Within r2SCAN+rVV10, ZrO<sub>2</sub> in the tetragonal P42/nmc structure with Ga replacing 6.25% of the cations, charge-balanced by vacancies on 1.56% of the O sites (clamped to the polar phase's (111) plane at -3% biaxial strain, in its own lowest orientation, one quasi-random Zr30Ga2O63 cell) (remark: the tetragonal cell is distorted, and is tetragonal only on average) is found to have an effective coordination number (ECN) of Ga of 4.1, a mean bond length at Ga sites of 1.882 Å, an effective coordination number (ECN) of Zr of 6.5, a mean bond length at Zr sites of 2.137 Å, an effective coordination number (ECN) of O of 3.2 and a mean bond length at O sites of 2.121 Å.